1. amorphous SiO<sub>2</sub> with a surface Si-CH<sub>3</sub> density of 4.1 nm⁻², surface Si atom (bonded to 3 O, and to O of the adsorbate; 1.2 Å below the adsorbate-free surface's top heavy atom) beside reacted RuO4 (turned into CH3O4Ru (with CH3 from the slab, on Si)), at a coverage of 0.69/nm²: r2SCAN ΔSCF on r2SCAN+rVV10 geometries (remark: its lab check passed, but had no case like this; one small patch, and a learned potential made the glass; other products may be lower) core-level Si 2p3/2 binding energy (from the vacuum level of the adsorbate-free surface, calibrated to one measured line) 107.88 eV, core-level Si 2p3/2 binding-energy shift (relative to the substrate's own line) -0.20 eV, initial-state part of the Si 2p3/2 shift (relative to the substrate's own line) -0.15 eV, final-state (screening) part of the Si 2p3/2 shift (relative to the substrate's own line) -0.05 eV
2. bare Si(100) in the p(2×2) buckled-dimer reconstruction, surface Si atom (bonded to 3 Si, and to O of the adsorbate; 0.3 Å below the adsorbate-free surface's top heavy atom; one of 2 alike) beside reacted H2O2 (split into 2 × OH (on Si)), at a coverage of 0.85/nm²: PBEsol ΔSCF on r2SCAN+rVV10 geometries (remark: other products may be lower) core-level Si 2p3/2 binding energy (from the vacuum level of the adsorbate-free surface, calibrated to one measured line) 104.96 eV, core-level Si 2p3/2 binding-energy shift (relative to the substrate's own line) 0.62 eV
3. CoSi<sub>2</sub>(111) without adsorbates, its outer trilayer consisting of one Co plane between two Si planes, Si atom (in C3H9Si; bonded to 3 C, and to Co of the surface) of reacted SiHMe3 (split into C3H9Si (on Co) and H (on Co and Si)), at a coverage of 0.91/nm²: PBEsol ΔSCF on r2SCAN+rVV10 geometries (remark: its lab check passed, but had no case like this; other products may be lower) core-level Si 2p3/2 binding energy (from the Fermi level, calibrated to one measured line) 99.34 eV, core-level Si 2p3/2 binding-energy shift (relative to the substrate's own line) -0.24 eV
4. β-Si3N4(10-10) with 4.5 NH2 and 4.5 NH per nm²: r2SCAN ΔSCF on r2SCAN+rVV10 geometries (remark: its lab check passed, but had no case like this) core-level Si 2p3/2 binding energy (interior line, about 4 Å deep, from the vacuum level, calibrated to one measured line) 105.57 eV, core-level N 1s binding energy (interior line, about 4 Å deep, from the vacuum level, calibrated to one measured line) 401.35 eV
5. bare C54-TiSi2(001), surface Si atom (bonded to 2 Si and 4 Ti, and to In of the adsorbate; level with the adsorbate-free surface's top heavy atom; one of 2 alike) beside reacted InMe3 (split into C2H6In (on Si and Ti) and CH3 (on Si)), coverage 0.64 per nm²: RPBE ΔSCF on r2SCAN+rVV10 geometries (remark: its lab check passed, but had no case like this; the thin slab distorts; the surface is metastable, as it has a lower form; other products may be lower) core-level Si 2p3/2 binding energy (from the Fermi level, calibrated to one measured line) 99.12 eV, core-level Si 2p3/2 binding-energy shift (relative to the substrate's own line) 0.04 eV
6. bare NiSi(010), in the setting Pnma, whose b is the shortest axis, surface Si atom (bonded to 4 Ni and Si, and to Mo of the adsorbate; level with the adsorbate-free surface's top heavy atom) beside reacted Mo(CO)6 (split into C5MoO5 (on Ni and Si) and CO (on Ni)), coverage 0.89 per nm²: PBEsol ΔSCF on r2SCAN+rVV10 geometries (remark: its lab check passed, but had no case like this; the thin slab distorts; the surface is metastable, as it has a lower form; other products may be lower) core-level Si 2p3/2 binding energy (from the Fermi level, calibrated to one measured line) 99.57 eV, core-level Si 2p3/2 binding-energy shift (relative to the substrate's own line) -0.20 eV